r²SCAN gives Ag7Te2Se2 (Cm) an electric field gradient V_zz at Te of -6.49 ×10²¹ V/m² and a η of the EFG at Te of 0.69.

r²SCAN+rVV10 predicts that RbLaMgCl6 (P-31c) has an electric field gradient V_zz at Cl of -3.52 ×10²¹ V/m², a η of the EFG at Cl of 0.87, a magnitude of the Cl quadrupole coupling constant of 6.96 MHz and a highest nuclear quadrupole resonance frequency of chlorine of 3.89 MHz.

r²SCAN gives Ca2MnPt3Ge4 (P-4m2) an electric field gradient V_zz at Ca of 0.99 ×10²¹ V/m², a η of the EFG at Ca of 0.04, a magnitude of the Ca quadrupole coupling constant of 0.979 MHz, a highest nuclear quadrupole resonance frequency of calcium of 0.210 MHz, an electric field gradient V_zz at Mn of 1.55 ×10²¹ V/m² and a η of the EFG at Mn of 0.00.

r²SCAN predicts that Hf4GeC2Bi (P-6m2) has an electric field gradient V_zz at Bi of -45.6 ×10²¹ V/m², a η of the EFG at Bi of 0.00, a magnitude of the Bi quadrupole coupling constant of 465 MHz and a highest nuclear quadrupole resonance frequency of bismuth of 77.5 MHz.

r²SCAN+rVV10 predicts that C3H2CuN7 (P21/c) has an electric field gradient V_zz at Cu of 2.91 ×10²¹ V/m², a η of the EFG at Cu of 0.94, a magnitude of the Cu quadrupole coupling constant of 15.5 MHz and a highest nuclear quadrupole resonance frequency of copper of 8.81 MHz.

r²SCAN gives V2RuGa (Immm) an electric field gradient V_zz at V of 1.40 ×10²¹ V/m², a η of the EFG at V of 0.84, a magnitude of the V quadrupole coupling constant of 1.76 MHz, a highest nuclear quadrupole resonance frequency of vanadium of 0.349 MHz, an electric field gradient V_zz at Ru of 8.04 ×10²¹ V/m² and a η of the EFG at Ru of 0.18.

r²SCAN gives Sr2CaAg3Sn4 (P-4m2) an electric field gradient V_zz at Sr of 2.81 ×10²¹ V/m², a η of the EFG at Sr of 0.51, a magnitude of the Sr quadrupole coupling constant of 20.8 MHz, a highest nuclear quadrupole resonance frequency of strontium of 3.38 MHz, an electric field gradient V_zz at Ca of -1.48 ×10²¹ V/m² and a η of the EFG at Ca of 0.00.

r²SCAN predicts that Co4Ir5 (I4/mmm) has an electric field gradient V_zz at Co of -2.66 ×10²¹ V/m², a η of the EFG at Co of 0.54, a magnitude of the Co quadrupole coupling constant of 27.0 MHz and a highest nuclear quadrupole resonance frequency of cobalt of 5.62 MHz.